First-principles data

PBEsol on HSE06 geometries predicts that Si on Hf's site next to Sr on Hf's site in monoclinic HfO2 (P21/c) (charge -1, spin 1/2, about C1 symmetry, nucleus: Hf with 7 O at 2.05 to 2.23 Å, 2.16 Å from the atom with the most spin) (remark: this charge is never the stable one; the isotropic part lacks core polarization) has an isotropic ¹⁷⁷Hf hyperfine coupling a of -8.48 MHz and an axial ¹⁷⁷Hf hyperfine coupling b (A∥ = a + 2b) of -0.40 MHz.